r2SCAN+rVV10 gives amorphous gallium hafnium oxide (Hf/(Ga+Hf) = 0.1) (remark: a learned potential made the glass) a gravimetric density of 5.764 g/cm3, an elastic modulus (E) of 121.469 GPa, an average number of nearest neighbors per cation of 4.842, an average bond distance of 1.926 Å and a formation energy E_f of -2.194 eV per atom.